[r²SCAN] Gd₂O₂Te [I4/mmm, No. 139]: one-dimensional r.m.s. amplitude of vibration of gadolinium atoms at 0 K = 0.032 Å, one-dimensional r.m.s. amplitude of vibration of oxygen atoms at 0 K = 0.054 Å, one-dimensional r.m.s. amplitude of vibration of tellurium atoms at 0 K = 0.042 Å
[HSE06 + SOC] (NH₄)₂SrFe(CN)₆ [P2₁/c, No. 14], mobile holes (h⁺) (remark: The holes are so heavy that they may hop rather than move in bands, which the calculation assumes): Seebeck coefficient (1e+18 cm⁻³ doping, 600 K) = 818 μV/K, Seebeck coefficient (1e+19 cm⁻³ doping, 600 K) = 619 μV/K, Seebeck coefficient (1e+20 cm⁻³ doping, 600 K) = 421 μV/K, Seebeck coefficient (1e+21 cm⁻³ doping, 600 K) = 223 μV/K
[r²SCAN+U] ZnMnAsO6 [P-31c], at 300 K: frequency at which the normalised accumulated lattice thermal conductivity for 100 nm crystallites reaches 50% = 97 cm⁻¹, frequency at which the normalised accumulated lattice thermal conductivity for 100 nm crystallites reaches 90% = 275 cm⁻¹
[r²SCAN and r²SCAN+rVV10] PrLuSe3 [Cmcm]: ε_∞ = 7.79, lattice contribution to the permittivity ε_latt = 9.57, refractive index (RI) = 2.79, birefringence Δn = 0.089, below-gap reflectance = 0.223, electronic polarizability = 21.5 Å³ per formula unit
[r²SCAN + SOC] ZnAsF₇ [Imma, No. 74], mobile holes (h⁺): Seebeck coefficient (1e+18 cm⁻³ doping, 300 K) = 640 μV/K, Seebeck coefficient (1e+19 cm⁻³ doping, 300 K) = 442 μV/K, Seebeck coefficient (1e+20 cm⁻³ doping, 300 K) = 251 μV/K, Seebeck coefficient (1e+21 cm⁻³ doping, 300 K) = 96 μV/K
[HSE06 + SOC] Y3Mg2Sb3O14 [R-3m], holes: Seebeck coefficient (1e+18 cm⁻³ doping, 300 K) = 719 μV/K, Seebeck coefficient (1e+19 cm⁻³ doping, 300 K) = 521 μV/K, Seebeck coefficient (1e+20 cm⁻³ doping, 300 K) = 324 μV/K, Seebeck coefficient (1e+21 cm⁻³ doping, 300 K) = 140 μV/K
[HSE06 + SOC] Ca₄SrTe₅ [I4/mmm, No. 139]: n_i(900 K) = 2.3e+14 per cm³
[r²SCAN] CuSrP₂O₇ [P2₁/c, No. 14], at 600 K: median phonon mean free path for heat conduction = 11 nm, median heat-carrier speed = 3.0 km s⁻¹, median phonon lifetime (heat-carrying modes) = 2.6 ps
[r²SCAN] LiH₂PO₄ [Pna2₁, No. 33]: one-dimensional r.m.s. amplitude of vibration of lithium atoms at 0 K = 0.082 Å, one-dimensional r.m.s. amplitude of vibration of hydrogen atoms at 0 K = 0.128 Å, one-dimensional r.m.s. amplitude of vibration of phosphorus atoms at 0 K = 0.047 Å, one-dimensional r.m.s. amplitude of vibration of oxygen atoms at 0 K = 0.066 Å
[r²SCAN] CsAs₃O₈ [C2/c, No. 15]: root mean square displacement (RMSD) of O along the crystallographic a axis at 298 K = 0.097 Å, u_rms(O) along b at 298 K = 0.092 Å, u_rms,∥c(O, 298 K) = 0.090 Å
[HSE06 + SOC] WSr₃N₄ [Pmn2₁, No. 31], mobile holes (h⁺): Seebeck coefficient (1e+18 cm⁻³ doping, 300 K) = 604 μV/K, Seebeck coefficient (1e+19 cm⁻³ doping, 300 K) = 407 μV/K, Seebeck coefficient (1e+20 cm⁻³ doping, 300 K) = 219 μV/K, Seebeck coefficient (1e+21 cm⁻³ doping, 300 K) = 103 μV/K
[r²SCAN+rVV10] SnZnAs₂ [R3m, No. 160]: zinc phonon band centre = 147 cm⁻¹, tin phonon band centre = 133 cm⁻¹, arsenic phonon band centre = 169 cm⁻¹
[r²SCAN and r²SCAN+rVV10] SnAlAgTe₄ [I-4, No. 82] (remark: signs depend on the cell's orientation): electrooptic constant r41 = -8.81 pm/V, electrooptic constant r63 = -7.81 pm/V, electrooptic constant r51 = 3.09 pm/V, electrooptic constant r13 = 2.04 pm/V
[r²SCAN + SOC] chalcopyrite MgGeP₂: n_i(900 K) = 2.2e+15 per cm³
[r²SCAN+rVV10] CsPSeS₂ [Immm, No. 71], at 300 K: third- to second-order force ratio F_3/F_2 in percent at classical thermal displacements = 19, percentage contribution of four-phonon processes to the scattering of heat-carrying phonons = 20, percentage of κ_lat carried by phonon coherences = 12
[r²SCAN] RbYbO2 [R-3m]: rubidium phonon band centre = 102 cm⁻¹, ytterbium phonon band centre = 134 cm⁻¹, oxygen phonon band centre = 359 cm⁻¹
[r²SCAN+U] Nb₂MnBa₃O₉ [P-3m1, No. 164], at 300 K: third- to second-order force ratio F_3/F_2 in percent at classical thermal displacements = 15, percentage contribution of four-phonon processes to the scattering of heat-carrying phonons = 10, percentage of κ_lat carried by phonon coherences = 17
[r²SCAN] Al₂YbS₄ [Cccm, No. 66]: one-dimensional r.m.s. amplitude of vibration of ytterbium atoms at 298 K = 0.114 Å, one-dimensional r.m.s. amplitude of vibration of aluminum atoms at 298 K = 0.094 Å, one-dimensional r.m.s. amplitude of vibration of sulfur atoms at 298 K = 0.097 Å
[r²SCAN+rVV10] SnCaSiS₄ [P2₁/m, No. 11] (remark: has imaginary modes; without LO-TO splitting): highest Γ-point phonon frequency = 569 cm⁻¹
[r²SCAN + SOC] Sr3SnTe4 [P4/mmm], electrons (remark: The undoped crystal's own electrons and holes change the coefficient by 10 μV/K or more up to 10¹⁸ per cm³ at 900 K, and the second set's often at heavier doping and lower temperature too. Those values hang on the gap, and on giving electrons and holes the same relaxation time. r2SCAN usually makes a gap too narrow. HSE06 gives these bands a gap of 1.06 eV): maximum PF/τ at 300 K with a Seebeck coefficient of at least 100 μV/K in magnitude = 8.1 ×10¹⁰ W/(m K² s), maximum PF/τ at 600 K with a Seebeck coefficient of at least 100 μV/K in magnitude = 51 ×10¹⁰ W/(m K² s)
[r²SCAN] Au₂BaGeS₄ [C222₁, No. 20], at 600 K: phonon thermal conductivity along the a axis = 0.92 W/(m·K), b-direction phonon thermal conductivity k_ph = 0.36 W/(m·K), lattice part of the thermal conductivity along c = 0.33 W/(m·K)
[r²SCAN + SOC] HgAg₂SiSeS₃ [Cm, No. 8], mobile holes (h⁺) (remark: The undoped crystal's own electrons and holes change the coefficient by 10 μV/K or more up to 10¹⁸ per cm³ at 600 K and up to 10¹⁹ at 900 K, and the second set's often at heavier doping and lower temperature too. Those values, of which some even have their sign reversed, hang on the gap, and on giving electrons and holes the same relaxation time. r2SCAN usually makes a gap too narrow. HSE06 gives these bands a gap of 1.33 eV): Seebeck coefficient (1e+18 cm⁻³ doping, 600 K) = 639 μV/K, Seebeck coefficient (1e+19 cm⁻³ doping, 600 K) = 462 μV/K, Seebeck coefficient (1e+20 cm⁻³ doping, 600 K) = 267 μV/K, Seebeck coefficient (1e+21 cm⁻³ doping, 600 K) = 102 μV/K
[r²SCAN+U] Ba₂CoAs₂O₈ [P-1, No. 2], at 600 K: phonon thermal conductivity along the a axis = 1.4 W/(m·K), b-direction phonon thermal conductivity k_ph = 1.0 W/(m·K), lattice part of the thermal conductivity along c = 1.0 W/(m·K)
[r²SCAN+U] K2FeP2O7 [P-421m]: one-dimensional r.m.s. amplitude of vibration of potassium atoms at 298 K = 0.128 Å, one-dimensional r.m.s. amplitude of vibration of iron atoms at 298 K = 0.105 Å, one-dimensional r.m.s. amplitude of vibration of phosphorus atoms at 298 K = 0.091 Å, one-dimensional r.m.s. amplitude of vibration of oxygen atoms at 298 K = 0.126 Å